HHoO (No. 216); HISS; calculated bandgap: 5.7 eV
CaTiN2 (Pmmn), (100) surface, 7.2 Å film; HISS; calculated bandgap: 3.0 eV
ordered LaNiAs0.5P0.5 (11-20) (No. 187), 4.1 Å slab; hybrid DFT (HSE06); calculated bandgap: 0.9 eV
AuRuTi2 (110) (No. 123), 8.6 Å slab; hybrid DFT (HSE06); calculated bandgap: 0.0 eV
OsAl, (110) film, about 11 Å thick, with Ru for the outermost Os; WC; calculated bandgap: 0.0 eV
MgN2Ti (11-20) (No. 166), 13.5 Å slab; hybrid DFT (HSE06); calculated bandgap: 1.6 eV
SSeTlY (11-20) (No. 186), 4.0 Å slab; HISS; calculated bandgap: 3.7 eV
ordered InTe0.125S0.25Se0.625 (No. 6), free-standing 2D crystal, layer count 2; rVV10; calculated bandgap: 0.7 eV